Simulation summary

Task: estimate the transition-state theory on ωB97M-V//r2SCAN+rVV10 result for the reaction Hacac → acac* + H* (by O-H scission, opening one of the surface's Si-N bonds; Hacac = acetylacetone (enol)) on amorphous Si3N4 with 4.3 NH2 and 4.3 NH per nm² (1.16 nm² cell, gas at 10 Pa) (remark: r2SCAN+rVV10 missed its lab check on sticking probabilities; its edge-sharing tetrahedra may be unusually reactive; one patch of a glass that a learned potential made; the product can fall back, so it assumes a further step that takes 1 s; the slab has a lower form; with estimated vibrations).
Answer: log10 of the net rate per site in s⁻¹, ignoring competing reactions (150 °C) -6.0, log10 of the net rate per site in s⁻¹, ignoring competing reactions (250 °C) -7.6, log10 of the net rate per site in s⁻¹, ignoring competing reactions (350 °C) -8.8 and log10 of the net rate per site in s⁻¹, ignoring competing reactions (450 °C) -9.6

Q: What does transition-state theory on r2SCAN+rVV10 give for the reaction O-[C6H12BO2]* + MoCl5 → O-MoCl4* + [C6H12BO2]Cl at a full inhibitor layer of pinacolborane (bound by HBpin + H* → BC6H12O2* + H2; 2.8 per nm²) on amorphous SiO2 with 4.1×10¹⁴ OH/cm² (1.45 nm² supercell, gas pressure 10 Pa) (remark: not checked against measurements; one patch of a glass that a learned potential made; the reference layer relaxed to a lower form; the slab has a lower form; with estimated vibrations)?
A: The log10 of the net rate per site in s⁻¹, ignoring competing reactions (250 °C) is -15.4, the log10 of the net rate per site in s⁻¹, ignoring competing reactions (400 °C) is -12.1 and the log10 of the net rate per site in s⁻¹, ignoring competing reactions (550 °C) is -10.0.

Task: estimate the transition-state theory on r2SCAN+rVV10 result for the reaction Ru(C6H6)(chd) → Ru(chd)* + C6H6* (Ru(C6H6)(chd) = (benzene)(1,3-cyclohexadiene)ruthenium) at a full inhibitor layer of (dimethylamino)trimethylsilane (bound by SiMe3(NMe2) → SiC5H14N* + ½ H2; 1.9 per nm²) on Ru(0001) (clean surface) (1.57 nm² supercell, gas pressure 10 Pa) (remark: not checked against measurements; from a constrained structure, not a true saddle; the inhibitors move aside, over an unknown barrier; the product can fall back, so it assumes a further step that takes 1 s; the top may be a constrained point on the way into the layer; with estimated vibrations).
Answer: log10 of the net rate per site in s⁻¹, ignoring competing reactions (150 °C) -0.2, log10 of the net rate per site in s⁻¹, ignoring competing reactions (250 °C) -2.7 and log10 of the net rate per site in s⁻¹, ignoring competing reactions (350 °C) -4.6

Q: What does transition-state theory on rev-vdW-DF2//r2SCAN+rVV10 give for the reaction [S]* + SiH2I2 → I* + [S]SiH2I* at a full inhibitor layer of butanethiol (bound by BuSH → C4H9* + S* + ½ H2; 2.7 per nm²) on bare W(110) (1.48 nm² cell, gas at 10 Pa) (remark: not checked against measurements; the product can fall back, so it assumes a further step that takes 1 s; with estimated vibrations)?
A: The log10 of the net rate per site in s⁻¹, ignoring competing reactions (250 °C) is -10.9, the log10 of the net rate per site in s⁻¹, ignoring competing reactions (400 °C) is -11.5 and the log10 of the net rate per site in s⁻¹, ignoring competing reactions (550 °C) is -11.8.

Q: What does transition-state theory on optB88-vdW//r2SCAN+rVV10 give for the reaction [C4H9O3P]H* + MoO2Cl2 → [C4H9O3P]MoOCl2(OH)* at a full inhibitor layer of butylphosphonic acid (bound by BuPO3H2 + OH* → PC4H10O3* + H2O; 3.3 per nm²), less one molecule per cell, on amorphous HfO2 with 6.7×10¹⁴ OH/cm² (1.19 nm² supercell, gas pressure 10 Pa) (remark: not checked against measurements; one patch of a glass that a learned potential made; the product can fall back, so it assumes a further step that takes 1 s; with estimated vibrations)?
A: The log10 of the net rate per site in s⁻¹, ignoring competing reactions (250 °C) is -5.8, the log10 of the net rate per site in s⁻¹, ignoring competing reactions (400 °C) is -7.6 and the log10 of the net rate per site in s⁻¹, ignoring competing reactions (550 °C) is -8.7.

Q: What does transition-state theory on HSE06-D3(BJ)//r2SCAN+rVV10 give for the reaction O-H* + WCl5 → O-WCl4* + HCl at a full inhibitor layer of (dimethylamino)trimethylsilane (bound by SiMe3(NMe2) + H* → SiC3H9* + C2H7N; 2.7 per nm²) on amorphous Al2O3 with 7.2×10¹⁴ OH/cm² (1.11 nm² supercell, gas pressure 10 Pa) (remark: not checked against measurements; from a constrained structure, not a true saddle; one patch of a glass that a learned potential made; the slab has a lower form; with estimated vibrations)?
A: The log10 of the net rate per site in s⁻¹, ignoring competing reactions (250 °C) is -6.5, the log10 of the net rate per site in s⁻¹, ignoring competing reactions (400 °C) is -5.2 and the log10 of the net rate per site in s⁻¹, ignoring competing reactions (550 °C) is -4.3.

Task: estimate the transition-state theory on optB88-vdW//r2SCAN+rVV10 result for the reaction [C4H9O3P]H* + Hf(NMe2)4 → [C4H9O3P]Hf(NMe2)3* + HNMe2 (Hf(NMe2)4 = tetrakis(dimethylamido)hafnium) at a full inhibitor layer of butylphosphonic acid (bound by BuPO3H2 → PC4H10O3* + ½ H2; 5.4 per nm²), less one molecule per cell, on bare Cu(111) (1.48 nm² cell, gas at 10 Pa) (remark: not checked against measurements; the reference layer relaxed to a lower form; with estimated vibrations).
Answer: log10 of the net rate per site in s⁻¹, ignoring competing reactions (150 °C) -13.6, log10 of the net rate per site in s⁻¹, ignoring competing reactions (250 °C) -12.0 and log10 of the net rate per site in s⁻¹, ignoring competing reactions (350 °C) -10.9

Task: estimate the transition-state theory on r2SCAN+rVV10 result for the reaction InCp → C5H4In* + H* (by C-H scission, on the surface's metal atoms; InCp = (cyclopentadienyl)indium) on bare TiN(100) (1.16 nm² cell, gas at 10 Pa) (remark: this method missed its lab check on sticking probabilities; assumes that the H is carried off; its electronic state is in doubt; with estimated vibrations).
Answer: log10 of the net rate per site in s⁻¹, ignoring competing reactions (150 °C) -8.4, log10 of the net rate per site in s⁻¹, ignoring competing reactions (250 °C) -6.8, log10 of the net rate per site in s⁻¹, ignoring competing reactions (350 °C) -5.6 and log10 of the net rate per site in s⁻¹, ignoring competing reactions (450 °C) -4.7

Q: What does transition-state theory on optB88-vdW//r2SCAN+rVV10 give for the reaction Mo(C6H6)2 → C12H11Mo* + H* (by C-H scission) at a full inhibitor layer of aniline (bound by aniline → C6H6N* + ½ H2; 2.6 per nm²), less one molecule per cell, on Mo(110) (clean surface) (1.54 nm² supercell, gas pressure 10 Pa) (remark: not checked against measurements; a structure isn't fully relaxed; with estimated vibrations)?
A: The log10 of the net rate per site in s⁻¹, ignoring competing reactions (150 °C) is 4.2, the log10 of the net rate per site in s⁻¹, ignoring competing reactions (250 °C) is 4.2 and the log10 of the net rate per site in s⁻¹, ignoring competing reactions (350 °C) is 4.1.

Task: estimate the transition-state theory on ωB97M-V//r2SCAN+rVV10 result for the reaction aniline → aniline* (which only swaps a proton with the surface) on amorphous TiO2 with 4.1 OH per nm² (1.46 nm² cell, gas at 10 Pa) (remark: r2SCAN+rVV10 missed its lab check on sticking probabilities; one patch of a glass that a learned potential made; other bonds change too; the product can fall back, so it assumes a further step that takes 1 s; the saddle may be that of another motion; the step only swaps a proton, and leaves the molecule whole; with estimated vibrations).
Answer: log10 of the net rate per site in s⁻¹, ignoring competing reactions (150 °C) -2.6, log10 of the net rate per site in s⁻¹, ignoring competing reactions (250 °C) -2.5, log10 of the net rate per site in s⁻¹, ignoring competing reactions (350 °C) -4.3 and log10 of the net rate per site in s⁻¹, ignoring competing reactions (450 °C) -5.6

Task: estimate the transition-state theory on r2SCAN+rVV10 result for the reaction Hf(NMe2)4 → Hf(NMe2)3* + NMe2* (Hf(NMe2)4 = tetrakis(dimethylamido)hafnium) at a full inhibitor layer of aniline (bound by aniline → C6H6N* + H*; 4.5 per nm²), less one molecule per cell, on clean C54-TiSi2(001) (1.57 nm² supercell, gas pressure 10 Pa) (remark: not checked against measurements; other bonds change too; the product can fall back, so it assumes a further step that takes 1 s; the slab has a lower form; with estimated vibrations).
Answer: log10 of the net rate per site in s⁻¹, ignoring competing reactions (150 °C) -17.3, log10 of the net rate per site in s⁻¹, ignoring competing reactions (250 °C) -17.6 and log10 of the net rate per site in s⁻¹, ignoring competing reactions (350 °C) -17.8

Q: What does transition-state theory on rev-vdW-DF2//r2SCAN+rVV10 give for the reaction MoO2Cl2 → MoO2Cl* + Cl* at a full inhibitor layer of aniline (bound by aniline + OH* → C6H6N* + H2O; 4.3 per nm²), less one molecule per cell, on amorphous InGaZnO4 with 6.9×10¹⁴ OH/cm² (1.16 nm² supercell, gas pressure 10 Pa) (remark: not checked against measurements; one patch of a glass that a learned potential made; the product can fall back, so it assumes a further step that takes 1 s; the slab has a lower form; with estimated vibrations)?
A: The log10 of the net rate per site in s⁻¹, ignoring competing reactions (250 °C) is -10.3, the log10 of the net rate per site in s⁻¹, ignoring competing reactions (400 °C) is -11.0 and the log10 of the net rate per site in s⁻¹, ignoring competing reactions (550 °C) is -11.3.

Task: estimate the transition-state theory on rev-vdW-DF2//r2SCAN+rVV10 result for the reaction HfCl4 → HfCl3* + Cl* at a full inhibitor layer of acetylacetone (enol) (bound by Hacac → C5H7O2* + ½ H2; 2.4 per nm²) on bare Pt(111) (1.67 nm² cell, gas at 10 Pa) (remark: not checked against measurements; the product can fall back, so it assumes a further step that takes 1 s; with estimated vibrations).
Answer: log10 of the net rate per site in s⁻¹, ignoring competing reactions (150 °C) -10.0, log10 of the net rate per site in s⁻¹, ignoring competing reactions (250 °C) -10.5 and log10 of the net rate per site in s⁻¹, ignoring competing reactions (350 °C) -10.7

Task: estimate the transition-state theory on HSE06-D3(BJ)//r2SCAN+rVV10 result for the reaction AcOH → OAc* + H* (by O-H scission; AcOH = acetic acid) on hydroxylated m-ZrO2(-111) with 4.5 bridging OH/nm² (1.33 nm² supercell, gas pressure 10 Pa) (remark: r2SCAN+rVV10 missed its lab check on sticking probabilities; includes a rearrangement of the surface; no saddle was found; the product can fall back, so it assumes a further step that takes 1 s; with estimated vibrations).
Answer: log10 of the net rate per site in s⁻¹, ignoring competing reactions (150 °C) 4.3, log10 of the net rate per site in s⁻¹, ignoring competing reactions (250 °C) 1.4, log10 of the net rate per site in s⁻¹, ignoring competing reactions (350 °C) -0.8 and log10 of the net rate per site in s⁻¹, ignoring competing reactions (450 °C) -2.4